- monoclinic hafnium dioxide, point defect Hg_Hf, charge -1, spin 1/2, about C1 symmetry, nucleus: Hf with 7 O at 2.01 to 2.32 Å, 4.65 Å from the atom with the most spin: PBEsol on HSE06 geometries (remark: the isotropic part lacks core polarization) isotropic ¹⁷⁷Hf hyperfine coupling a 12.4 MHz, axial ¹⁷⁷Hf hyperfine coupling b (A∥ = a + 2b) 2.31 MHz